Hf4TiC5 (R-3m) by revPBE => calculated electronic band gap 0.00 eV
Ac (No. 225) by WC => calculated electronic band gap 0.00 eV
Ga₅BAs₆ (No. 156) by GGA-PBE => calculated electronic band gap 0.00 eV
4H-Ag, P63/mmc before relaxation by revTPSS => calculated electronic band gap 0.00 eV [measured: Ag (Fm-3m): band gap 0 eV (a metal, no gap)]
ZrHf₂Y (No. 25), ε = +3.6% along [001], all other strain components zero by revPBE => calculated electronic band gap 0.00 eV
WPb₃O₅BrCl (No. 63), -2% (010) biaxial strain by PBEsol0 => calculated electronic band gap 3.93 eV
GeSi3O8 (P3), -1.5% biaxial strain in the (0001) plane by PBE0@PBE => calculated electronic band gap 7.54 eV
ReRu4Ir3 (P3m1), -3% biaxial strain in the (11-20) plane by GGA-PBE => calculated electronic band gap 0.00 eV
AlGa₄AsSb₄ (No. 8) by GGA-PBE => calculated electronic band gap 0.00 eV
1T-HfS₂, +3% (0001) biaxial strain by GW (G0W0 from LDA) => calculated electronic band gap 1.99 eV [measured: unstrained HfS2 (P-3m1): band gap 1.96 eV (indirect)]
Pt₆GeSi₂ (No. 174), -1.5% (0001) biaxial strain by r²SCAN => calculated electronic band gap 0.00 eV
TiZrS₂Se₂ (No. 156), -1.5% (0001) biaxial strain by HSE (remark: doubtful: the step to a band edge, which was taken from another method's bands, may not hold here) => calculated electronic band gap 0.20 eV